DFT results

Compound & Space group & System & Theory & Remark & Result \\
\hline
B4PSb3 & R3m & - & DFT-r2SCAN & - & crystal density 5.539 g/cm³; average nearest-neighbor distance ⟨dNN⟩ 2.146 Å; lattice parameter a 3.599 Å; unit-cell parameter c 35.24 Å; ⟨dNN⟩ (B site, 4-fold coordination) 2.204 Å \\
Al2LiY3 & P4/mmm & using the Sc3LiAl2 cell parameters & PET-MAD-S 1.6 (machine-learned potential) & - & lowest ω_opt(Γ) (< 0 if imaginary) 95.83 cm-1 \\
AlCuNiTa & F-43m & - & MACE-MPA-0 (machine-learned potential) & - & arithmetic mean of the Voigt and Reuss shear moduli 63.90 GPa; Hill Young's modulus EH 173.2 GPa; elastic constant C11 241.9 GPa; elastic constant C12 177.7 GPa; elastic constant C44 101.0 GPa; ν (Hill average) 0.355 \\
Cs2MoCl5 & P4/mmm & - & DFT-r2SCAN & not the ground state & atomic volume 35 Å³/atom \\
IrSrGe2 & R-3m & +0.75% (0001) biaxial strain & PET-OMAD-S (machine-learned potential) & without LO-TO splitting & highest-frequency Γ mode without LO–TO splitting 191 cm-1 \\
BaAsF & Cmcm & +2% (001) biaxial strain & PET-MAD-S 1.6 (machine-learned potential) & without LO-TO splitting & highest-frequency Γ mode without LO–TO splitting 235 cm-1 \\
TlY2CsSe4 & P-6m2 & under uniaxial strain of +0.5% in the [0001] direction & MS-B86bl & - & atomic volume 32 Å³/atom \\
Si2CGe & P3m1 & +1.6% biaxial strain in the (0001) plane & DFT-HSE06 & - & density of states within about 0.2 eV of the Fermi energy 0.118 states/eV per atom \\
CuSrPF & P4/nmm & - & DFT-r2SCAN & - & density of states within about 0.2 eV of the Fermi energy 0.332 states/eV per atom \\
Lu3O4Br & P4/mmm & using the La3O4Br cell parameters & DFT-HSE06 & - & calculated electronic band gap 3.2 eV \\
PtRu5 & P-6m2 & - & DFT-PBEsol & - & B0 333 GPa \\
SrBaS2O8 & P-3m1 & - & DFT-PBEsol & - & relative permittivity εr (electronic contribution, averaged over directions) 2.504; directionally averaged long-wavelength refractive index 1.583; Δn (ne − no) -0.015 \\
Al3AsSb2 & Imm2 & - & mBJ & - & mh* (harmonic average over directions) 0.261 mₑ \\
Al4PAs2Sb & Pmm2 & - & PBE0 & - & calculated minimum direct band gap 2.087 eV \\
Ag3Cs3P2 & R-3m & - & DFT-r2SCAN & - & lattice parameter a 6.398 Å; unit-cell parameter c 21.57 Å; crystal density 5.109 g/cm³; average nearest-neighbor distance ⟨dNN⟩ 2.928 Å \\
Ga2CdO4 & P-42m & +2.4% (001) biaxial strain, out-of-plane dimension fixed & mBEEF & - & energy difference ΔE with respect to the unstrained lattice 16.76 meV per atom; ⟨σ∥⟩ (tension positive) 5.138 GPa \\
SnCuPd2 & I4/mmm & -4.5% (010) biaxial strain & DFT-r2SCAN & - & density of states within about 0.2 eV of the Fermi energy 0.311 states/eV per atom; mean carrier speed at the Fermi energy 9.887 10⁵ m/s; energy difference ΔE with respect to the unstrained lattice 20.96 meV per atom; ⟨σ∥⟩ (tension positive) -5.093 GPa \\
Ga5In2P7 & R3m & - & DFT-PBEsol & - & E_f -0.3 eV per atom \\
SnZnNa2S4 & I-42m & - & B3LYP & - & arithmetic mean of the Voigt and Reuss shear moduli 12.55 GPa; Hill Young's modulus EH 33.86 GPa; elastic constant C11 47.04 GPa; elastic constant C12 36.79 GPa; elastic constant C13 26.53 GPa; elastic constant C33 62.56 GPa \\
RbKS & P63/mmc & - & MACE-MPA-0 (machine-learned potential) & - & atomic volume 32 Å³/atom \\
AgLuFr2Br6 & Fm-3m & under uniaxial strain of +1.5% in the [110] direction & r²SCAN+D3(BJ)-ATM & - & atomic volume 35 Å³/atom \\
WGeSi & I4mm & - & DFT (LDA) & - & elastic constant C13 107.7 GPa; elastic constant C33 471.4 GPa; elastic constant C44 182.5 GPa; ν (Hill average) 0.190; polycrystalline P-wave velocity 6.302 km s⁻¹; vt (polycrystal) 3.900 km s⁻¹ \\
Zn4CsP3 & P4/mmm & under uniaxial strain of +2.4% in the [001] direction & HSEsol & - & calculated minimum direct band gap 0.922 eV \\
TaLaO4 & Cmc21 & -2.4% (010) biaxial strain & DFT-PBEsol & - & energy difference ΔE with respect to the unstrained lattice 19.65 meV per atom; ⟨σ∥⟩ (tension positive) -9.963 GPa \\